VRuCoPt (Pmmm) | AM05 | DOS within ~0.2 eV of E$_F$ 0.680 states/eV per atom | mean carrier speed at the Fermi energy 3.864 10⁵ m/s
Zr2N2Te (P-3m1), +0.75% uniaxial strain along [11-20] | HSE | DOS within ~0.2 eV of E$_F$ 0.070 states/eV per atom
RbReO$_3$Cl (P2$_1$/m) | HSE12 | largest local magnetic moment (spin contribution) 0.860 μ_B
Sc$_3$Ga$_2$Al$_3$P$_8$ (Cmm2) | r²SCAN | effective mass of electrons 0.37 m0
Rh$_2$Pt$_4$In$_7$Sn (Pm), ε_[100] = -1.6%, uniaxial | r²SCAN | maximum distance from Rh to its first-shell neighbors 2.792 angstrom | mean transverse strain ε$_{trans}$ 0.719 %
ordered Bi$_2$S$_{0.5}$Te$_{2.5}$ (Cm), sheared by +1.5% between the [010] and [001] axes | r²SCAN+D3(BJ) | direction-averaged hole mass m$_h$ (harmonic mean) 0.186 m0 | E(ε) − E(0) 0.596 meV/atom | shearing stress 0.381 GPa
ZnSe (P4$_2$/mnm), (100)-plane biaxial strain: -1.5% | r²SCAN | effective mass of electrons 0.14 m0 [expt.: unstrained ZnSe (zincblende, F-43m): electron mass 0.14 m_e (300 K)]
ordered Sn$_{0.8}$Ge$_{0.2}$Te (I4) | r²SCAN | length of lattice vector a 9.962 angstrom | cell length c 6.376 angstrom | theoretical density 6.223 g/cc | average nearest-neighbor distance ⟨d$_{NN}$⟩ 2.970 angstrom | minimum distance from Te to its nearest neighbors 2.770 angstrom | maximum distance from Te to its first-shell neighbors 3.606 angstrom
MgMn$_4$S$_4$Te (I-4m2) | GGA-PBEsol | ΔH$_f$ -0.5 eV atom⁻¹
ordered Cd$_{0.25}$Zn$_{0.75}$O (P-4m2), (001)-plane biaxial strain: -1.5% | DFT-LDA | E(ε) − E(0) 1.314 meV/atom | average in-plane stress (tensile positive) -1.177 GPa
CoPtFe$_6$ (P-6m2) | rev-vdW-DF2 (remark: not the ground state; doubtful: it includes the strain energy of another functional's geometry) | ΔH$_f$ 0.1 eV atom⁻¹
ordered Hf$_{0.75}$Zr$_{0.25}$Se$_{0.75}$Te$_{1.25}$ (P3m1), at 4 GPa | N12-SX | DOS within ~0.4 eV of E$_F$ 0.162 states/eV per atom